Simulation summary

ruthenium (P6_3/mmc, no. 194), atomic Br_ads on the (0001) face, unreconstructed vicinal (01-19) surface, close-packed A-type step (square microfacet), alternating A and B steps, average terrace width 10.5 Å, one Br per 8.1 Å of step length, Br at a step site bound to 2 step-edge Ru by RPBE on rescaled PBEsol geometries (remark: not checked against measurements) → energy relative to its best terrace site -0.29 eV